Simulation summary

crystal & space group & theory & compression modulus [GPa] \\
\hline
Ti2PdAu3 & P4mm & DFT-PBEsol & 183 \\
BaMgPtO3 & C2/m & DFT-PBEsol & 97 \\
Bi2Se2Te & Immm & DFT-PBEsol & 24 \\
Ga2Al3P2Bi3 & R3m & DFT-PBEsol & 54 \\
BeZnS2 & Pmc21 & PET-OMAD-S+D3(BJ) (machine-learned potential) & 89 \\
Rb2ZnCl2Br2 & I4/mmm & DFT (LDA) & 27 \\
LiBiS & P21/m & rVV10 & 25 \\
RaS2 & C2/c & HISS & 36 \\
thiophosphoryl trifluoride & Pmn21 & rVV10 & 9 \\
Ti3TeS5 & Cm & rVV10 & 41 \\
ordered Cs0.5K0.5H & R3m & PBEsol+D4 & 13 \\
KNaCdSe2 & I-4m2 & PET-OMAD-S (machine-learned potential) & 21 \\